First-principles data

formula & symmetry & system & functional & remark & result \\
\hline
amorphous InGaZnO4 with 6.9 OH per nm² & - & band of the symmetric Zn-O stretch of OH bonded to two Zn (one mode per cell) at the reacting site after the step O-H* + O-AlCl2* → (O)2AlCl* + HCl (earlier: AlCl3 monomer binds at O-H and loses Cl as HCl), 1.2 nm² cell & PBEsol & not checked against measurements; one small patch, and a learned potential made the glass; other bonds also changed, which the equation doesn't show; the product may have lower forms; less sure, as it couples to atoms that were held; rough, from few k-points & IR intensity per cell summed over both in-plane directions 60 km/mol \\
Si & - & Au–Cr defect pair (Au_Si–Cr_i), charge +1, spin 1, about C3v symmetry, nucleus: Si with 4 Si at 2.35 to 2.36 Å, 8.21 Å from the atom with the most spin, mean of 3 alike & HSE06 & may be spin-contaminated; the isotropic part lacks core polarization & ²⁹Si principal hyperfine coupling constant (smallest in magnitude) 4.40 MHz; ²⁹Si hyperfine parameter A2 (principal values ordered by magnitude) 4.61 MHz; ²⁹Si A-tensor eigenvalue of greatest magnitude 11.5 MHz \\
Hf(MeCp)2Me(OMe) adsorbed on bare W(110) & - & coverage 0.67 per nm², intact & r2SCAN+rVV10 & this method missed its lab check; partly dissociated, with a bond stretched by over 18% & adsorption energy (negative if bound) -3.97 eV \\
bare Pt(111) & - & ordered monolayer of the carboxylic acid C9H18O2 (R-COOH → RCOO* + ½ H2, R = octyl), 4.28 molecules per nm², 2 per cell & r2SCAN+rVV10 on rev-vdW-DF2 geometries & this kind of calculation missed its lab check; such changes were mostly too negative & work function change upon coating -2.07 eV \\
surface step SiH3N(CH3)2(ads) → N(CH3)2(ads) + SiH3(ads) on Co/Si-terminated CoSi(100) with a preadsorbed acac coverage of 2.6 nm⁻² & - & 1.56 nm² cell, acac: acetylacetonate & r2SCAN+rVV10//rev-vdW-DF2 & the same calculation in rev-vdW-DF2 missed its lab check on clean surfaces' barriers; the energy of spin polarization is rev-vdW-DF2's; only an estimate, as no saddle converged; the slab's lower magnetic state isn't used & apparent activation energy relative to the gas-phase reactant 1.07 eV \\
unmodified iridium (111) & - & ordered monolayer of the carboxylic acid C5H10O2 (R-COOH → RCOO* + ½ H2, R = butyl), 3.93 molecules per nm², 1 per cell & optB88-vdW on rev-vdW-DF2 geometries & this kind of calculation missed its lab check; such changes were mostly too negative; noisy by about 0.05 eV & work function change upon coating -1.99 eV \\
bare 4H-SiC(11-20) & - & intact adsorbed EtSH, coverage 0.93 per nm² & r2SCAN on r2SCAN+rVV10 geometries & at best metastable, as a reacted form is lower & adsorption-induced vacuum level shift ΔE_vac (relative to the surface without adsorbate) -1.19 eV \\
wurtzite (B4) ZnO with a bare (10-10) surface & - & O atom (in C2H3O2; bonded to C, and to Zn of the surface; one of 2 alike) of reacted acetic acid (split into C2H3O2 (on Zn) and H (on O)), coverage 0.75 per nm² & HSE06 ΔSCF on r2SCAN+rVV10 geometries & other products may be lower & binding energy Eb of the oxygen 1s level with respect to the vacuum level of the surface without adsorbates (calibrated to one measured line) 536.96 eV; O 1s CLS relative to the substrate component 1.58 eV \\
amorphous indium-gallium oxide (1:2 In:Ga) & - & O atom (bonded to 3 In at 2.10 to 2.11 Å), defect-free, quenched sample 6 & r²SCAN & such values missed their lab check; a learned potential made the glass & C_Q (e²qQ/h) of ¹⁷O 3.00 MHz; EFG asymmetry parameter η 0.54 \\
ordered Hf0.5Zr0.5O2 & Pc & Ta–H defect pair (Ta_Hf–H_i), net spin 1 μB at charge -1 and 0 μB at charge -2, in a metastable form at charge -2 & HISS & a lower electronic state was found; the host also self-traps holes; such values missed their lab check & vertical emission energy for radiative capture of a hole by the defect in charge state -2 4.65 eV \\
HfS2 in space group P-3m1 doped to 3.1×10²⁰ cm⁻³ with Re on the Hf sublattice (2.08% of sites) & - & bulk layered crystal, periodic array of neutral dopants, at the undoped r2SCAN+rVV10 lattice, no spin-orbit coupling & LAK on r2SCAN+rVV10 geometries & not checked against measurements & Re character at the bottom of the conduction band 10 %; spin splitting at the bottom of the conduction band (E_minority − E_majority) -0.081 eV \\
amorphous Ga-Zn oxide (Ga:Zn = 1:1) & - & O atom (bonded to 2 Ga and 1 Zn; 3.17 Å from the defect) at an O vacancy holding two H (charge 0; as two H on metals; the missing O was bonded to 2 Ga and 1 Zn; nearest metals Ga at 1.8 Å, Zn at 2.0 Å, Zn at 3.0 Å, Zn at 3.1 Å and Ga at 3.2 Å) & HSE06 on r2SCAN geometries & such values missed their lab check; a learned potential made the glass; includes a lasting rearrangement of the glass & C_Q (e²qQ/h) of ¹⁷O 4.79 MHz \\
amorphous indium-zinc oxide (1:2 In:Zn) & - & O atom (bonded to 4 Zn; 3.44 Å from the defect) at an O vacancy holding one H (charge -1; as H on metal; the missing O was bonded to 3 Zn; nearest metals Zn at 1.7 Å, Zn at 1.7 Å, Zn at 2.8 Å, Zn at 3.1 Å and In at 3.1 Å) & HSE06 on r2SCAN geometries & such values missed their lab check; a learned potential made the glass; it may ionize in a larger cell; metals trap two of the electrons, and in HSE06 such forms are almost never as stable as charge +1; includes a lasting rearrangement of the glass & C_Q (e²qQ/h) of ¹⁷O 2.08 MHz \\
amorphous In-Ga oxide (In:Ga = 1:1) & - & O atom (neighbours Ga at 1.89 Å (which has 4 O), Ga at 1.93 Å (4 O), Ga at 1.94 Å (4 O); 2.34 Å from the defect) at an O vacancy (charge 0; the missing O was bonded to 2 In and 2 Ga; nearest metals In at 2.0 Å, Ga at 2.0 Å, Ga at 2.4 Å, In at 2.9 Å and In at 3.4 Å), 1 eV broadening, energy scale calibrated to ZnO's measured peak & r2SCAN with half a core hole & not checked against measurements; a learned potential made the glass & O K-edge XANES peak height (absolute cross section, peak 1 of 3) 1.23 Mb; absolute height of the 2nd of 3 peaks in the oxygen K-edge absorption spectrum 0.94 Mb; O K-edge NEXAFS cross section at the 3rd of 3 maxima 0.58 Mb \\
fluorine-on-oxygen substitutional defect in amorphous indium-gallium-zinc oxide (In:Ga:Zn molar ratio of 2:1:2) & - & at an O site originally bonded to Zn at 1.97 Å, In at 2.04 Å, In at 2.09 Å & r²SCAN & a learned potential made the glass; not checked against measurements; one site in one model & Fermi level, counted upwards from the conduction band minimum, at which the ion takes two electrons and parts into a neutral O vacancy and a distant ion (charge +1) 1.04 eV \\
hydroxyl-terminated hexagonal La2O3(0001) with a surface OH density of 10.0 nm⁻² & - & Hf atom (in C4H13HfN2O; bonded to O and 2 N, and to 3 O of the surface) of the adsorbed product of the step O-Hf(NMe2)3* + H2O → O-Hf(NMe2)2(OH)* + HNMe2 (earlier: Hf(NMe2)4 binds at O-H and loses NMe2 as HNMe2), coverage 0.83 per nm² & r2SCAN ΔSCF on r2SCAN+rVV10 geometries & not checked against measurements; one of several forms of this termination; the surface is metastable, as it has a lower form; the product may have lower forms; a little less sure, as it converged slowly; less sure for a transition metal in a compound & Hf 4f7/2 chemical shift ΔEB relative to Hf with 4 N nearest neighbours in Hf(NMe2)4 vapour -1.32 eV; final-state part of the Hf 4f7/2 CLS vs. Hf bonded to 4 N in gas-phase TDMAH -0.69 eV \\
monoclinic HfO2 & - & Te replacing O, charge -1, spin 1/2, on the O site with 3 Hf at a mean 2.08 Å, about C1 symmetry, nucleus: Hf with 7 O at 2.05 to 2.24 Å, 3.45 Å from the atom with the most spin & HSE06 & hardly checked against measurements for such a metal; the orbital term is left out, and may be large; the isotropic part lacks core polarization & isotropic hyperfine coupling constant of ¹⁷⁷Hf 8.68 MHz; dipolar ¹⁷⁷Hf hyperfine coupling constant T (A∥ = a_iso + 2T) -0.30 MHz \\
reaction CH4* → CH3* + H* on Si-terminated C54-TiSi2(111) precovered with 10.3 CH3 per nm² & - & 1.36 nm² cell & harmonic transition-state theory on optB88-vdW//rev-vdW-DF2 & the same calculation in rev-vdW-DF2 missed its lab check on clean surfaces' barriers; the layer has a lower arrangement that the search missed; the barrier may be too high, as the path starts above the reactants' lowest state; the surface itself rearranges; counts from the reactant's rearranged layer; the top may be too high, as its layer is in a higher form than the reactant's; may include a further rebuilding of the surface & log10 of the probability of reaction per impinging gas molecule at 300 °C, provided the layer does not block it -27.9 \\
gaseous TeMe(NiPr2)⁻ & - & doublet, in loosely held pieces, anion of: (diisopropylamido)(methyl)tellurium & ωB97X-D3(BJ) & - & minimum interatomic separation between Te and C 2.166 Å; Te–N separation 4.733 Å \\
rutile SnO2 & P42/mnm & N–N defect pair (N_O–N_O), charge +1, spin 1/2, about C1 symmetry, nucleus: Sn with 5 O at 2.05 to 2.10 Å and 1 N at 2.17 Å, 2.95 Å from the atom with the most spin & r2SCAN on HSE06 geometries & this charge is never the stable one; the isotropic part lacks core polarization & isotropic component of the tin-119 hyperfine tensor -492 MHz; anisotropic ¹¹⁹Sn hyperfine coupling constant b (A∥ = a + 2b) -23.9 MHz \\
gas-phase ion-pair formation e⁻ + BMe2(OSiMe3) → BMe(OSiMe3)⁺ + CH3⁻ + e⁻ & - & - & CCSD(T)//ωB97X-D3(BJ) & not checked against measurements & thermochemical onset at 0 K 9.35 eV \\
product complex of the gas-phase protolysis Ni(CH2CHCH2)Cp + CH3CH(CH3)OH → Ni(CH3CH(CH3)O)Cp + CH3CHCH2 & - & singlet & r2SCAN-D4//ωB97X-D3(BJ) & not checked against measurements & ΔH(298 K) relative to separated reactants -11.1 kJ/mol \\
a-In–Ga–Zn–O with cation ratio In:Ga:Zn = 1:1:2 & - & O atom (bonded to 2 Ga and 1 Zn at 1.84 to 2.01 Å), defect-free, quenched sample 7 & HSE06 on r2SCAN geometries & such values missed their lab check; a learned potential made the glass & C_Q (e²qQ/h) of ¹⁷O 5.59 MHz \\
reactant complex of the gas-phase reaction Ru(C2H5)Cp(CO)2 + HOSiH2OSiH2OH → Ru(OSiH2OSiH2OH)Cp(CO)2 + C2H6 & - & singlet; path: proton relay through the neighboring OH; second reactant: a molecular model of a pair of neighbouring silanols; surface modeled: silica & r2SCAN-D4//ωB97X-D3(BJ) & not checked against measurements & ΔH(298 K) relative to separated reactants -29.0 kJ/mol \\